Simulation summary

Formula	Space group	lab value	Theory	Bulk modulus B [GPa]
alpha-B	R-3m	B (phase not stated): bulk modulus = 178 GPa	DFT-r2SCAN	215
TiFeBiSrO6	R3	-	r2SCAN+U	122
Zn4Ag4Sr3	Immm	-	DFT-r2SCAN	47
AgPd6Nb	P4/mmm	-	DFT-r2SCAN	179
LiZr2P3O12	P21/c	-	r2SCAN+rVV10	69
Ag5Ca3	P-62m	-	DFT-r2SCAN	49
Zr3HfC4	Pm-3m	-	DFT-PBEsol	240
Bi2Sr3Te2S4	R-3m	-	r2SCAN+rVV10	38
FeNiSiO4	Pnma	-	r2SCAN+U	150
Ga2Te5	I4/m	-	r2SCAN+rVV10	24
Ge3TeSe2	P-3m1	-	r2SCAN+rVV10	31
DyCsS2	P63/mmc	-	r2SCAN+rVV10	48